* InBiTeO₆ (space group P-31c, no. 163): DFT (r2SCAN) bulk elastic modulus 138 GPa
* GaNi₄Y₂Si₃ (space group P-4m2, no. 115): DFT (r2SCAN) bulk elastic modulus 144 GPa
* ordered AuGa₀.₅Al₁.₅ (space group P-4m2, no. 115): DFT (r2SCAN) bulk elastic modulus 115 GPa
* RhNiSr₂O₆ (space group P2₁/c, no. 14): r2SCAN+U bulk elastic modulus 147 GPa
* Ta₂SrLi₂O₇ (space group Cmcm, no. 63): DFT (r2SCAN) bulk elastic modulus 128 GPa
* IrRh₂La₄ (space group Fdd2, no. 43): DFT (r2SCAN) bulk elastic modulus 59 GPa
* β-beryllia: DFT (r2SCAN) bulk elastic modulus 213 GPa [lab value: BeO (P63mc): bulk modulus 220 GPa]
* SnWNb₆ (space group Pm-3, no. 200): DFT (r2SCAN) bulk elastic modulus 189 GPa